K2Pt3US6 [Fmmm]
functional: r²SCAN
formation energy: -1.15 eV per atom

Hg$_{3}$ZrO$_{2}$F$_{6}$ [P$\bar{3}$m1]
functional: r2SCAN+SOC
spin-orbit-induced spin splitting in the valence band: 0.00 meV
VB spin-splitting coefficient α: 0.00 eV Å
conduction-band spin splitting: 0.00 meV
spin-splitting parameter α of the conduction band: 0.00 eV Å

C$_{19}$H$_{10}$ClNO$_{4}$ [Cc]
functional: r2SCAN+rVV10
number of 2p electrons per carbon atom in filled states: 2.6
centroid of the occupied C 2p PDOS (E$_{VBM}$ = 0): -5.52 eV
number of 1s electrons per hydrogen atom in filled states: 0.7
centroid of the occupied H 1s PDOS (E$_{VBM}$ = 0): -6.42 eV
number of 2p electrons per oxygen atom in filled states: 4.5
centroid of the occupied O 2p PDOS (E$_{VBM}$ = 0): -4.20 eV

Pd$_{6}$InSb [P$\bar{6}$m2]
functional: r²SCAN
elastic constant C$_{11}$: 240 GPa
elastic constant C$_{12}$: 129 GPa
elastic constant C$_{13}$: 118 GPa
elastic constant C$_{33}$: 256 GPa
elastic constant C$_{44}$: 24.0 GPa

AgAlO2 [Pna21]
functional: r²SCAN
V$_{zz}$(Ag): 6.42 ×10²¹ V/m²
Ag quadrupolar asymmetry parameter η$_{Q}$: 0.73
V$_{zz}$(Al): 0.30 ×10²¹ V/m²
Al quadrupolar asymmetry parameter η$_{Q}$: 0.25
Al quadrupolar coupling constant C$_{Q}$ (absolute value): 1.07 MHz
highest ν$_{NQR}$(Al): 0.318 MHz

CaGa2Ge2 [P-3m1]
functional: r²SCAN
elastic constant C$_{11}$: 113 GPa
elastic constant C$_{12}$: 44.6 GPa
elastic constant C$_{13}$: 31.1 GPa
elastic constant C$_{33}$: 87.0 GPa
elastic constant C$_{44}$: 3.5 GPa
elastic constant C$_{14}$: -4.0 GPa

Cs$_{3}$LaPm$_{2}$S$_{6}$ [C2/m]
functional: r2SCAN+rVV10
mean net atomic charge of Cs from Bader analysis: 0.79 e
mean net atomic charge of La from Bader analysis: 1.93 e
mean net atomic charge of Pm from Bader analysis: 1.96 e
mean net atomic charge of S from Bader analysis: -1.37 e

Al2TeO6 [Pnnm]
functional: HSE06
calculated electronic band gap: 5.02 eV

Ca$_{2}$MgZn$_{2}$ [Immm]
functional: r²SCAN
spectral width of the indefinite-permittivity range: 0.00 eV
average imaginary part of the interband relative permittivity (800–2500 nm): 39

MnRu$_{3}$ [Imm2]
functional: r²SCAN
number of 3d electrons per manganese atom in filled states: 5.6
occupied Mn 3d band center relative to the Fermi level: -2.96 eV
number of 4d electrons per ruthenium atom in filled states: 7.2
occupied Ru 4d band center relative to the Fermi level: -3.07 eV

CaIrO4 [P21]
functional: r²SCAN
B$_{0}$: 118 GPa

Hf6PdSn2 [P-62m]
functional: r²SCAN
average volume of hafnium atoms by Bader partitioning: 18.2 Å3
average volume of palladium atoms by Bader partitioning: 24.7 Å3
average volume of tin atoms by Bader partitioning: 28.4 Å3

W$_{2}$Ru$_{5}$AlB$_{2}$ [P4/mbm]
functional: r²SCAN
ε$_{2}$^inter(3 eV): 23
ε$_{2}$^inter(5 eV): 16

C$_{15}$H$_{18}$NOP [P2$_{1}$]
functional: r2SCAN+rVV10
electron effective mass along a direction 2° from [100]: 5.0 m0
electron m* (∥ b): 5.3 m0
electron effective mass at 2° from c*: 45 m0

Ca$_{5}$AgSn$_{4}$ [P4/mmm]
functional: r²SCAN
lightness in the CIE L*a*b* color space: 82
colour parameter a*: 2
CIELAB yellow-blue coordinate b*: 20
C*$_{ab}$: 20

ThCr2Si2-type LaPd$_{2}$As$_{2}$
functional: r²SCAN
elastic constant C$_{11}$: 171 GPa
elastic constant C$_{12}$: 64.2 GPa
elastic constant C$_{13}$: 96.4 GPa
elastic constant C$_{33}$: 157 GPa
elastic constant C$_{44}$: 52.0 GPa
elastic constant C$_{66}$: 28.9 GPa